Calculated properties

According to ωB97X-D3(BJ), the Nb(C2H5)(CH3)2Cl2···Zn(C2H5)(CH3) product complex formed by gas-phase ligand exchange between Nb(CH3)3Cl2 and Zn(C2H5)2 (multiplicity: singlet) has a r(Nb–C) of the scissile bond of 4.08 Å, a Nb-C MBO (bond broken on reaction) of 0.00, a r(Zn–C) of the scissile bond of 3.30 Å, a Zn-C MBO (bond broken on reaction) of 0.03, a d(Nb–C) for the bond formed by the reaction of 2.13 Å and a Mayer bond order for the niobium–carbon bond established in the course of the reaction of 1.07.